First-principles data

transition-state theory on rev-vdW-DF2//r2SCAN+rVV10 run on bare Pt(111) surface, reaction Ru(tmm)(CO)3 → C7H5O3Ru* + H* (by C-H scission; Ru(tmm)(CO)3 = tricarbonyl(trimethylenemethane)ruthenium) at a full inhibitor layer of ethanol (bound by EtOH → C2H5O* + ½ H2; 4.2 per nm²), 10 Pa gas pressure, 1.67 nm² cell (remark: not checked against measurements; the reference layer relaxed to a lower form; with estimated vibrations) finished: log10 of the rate constant of the reaction from the adsorbed state in s⁻¹ (250 °C) = -6.1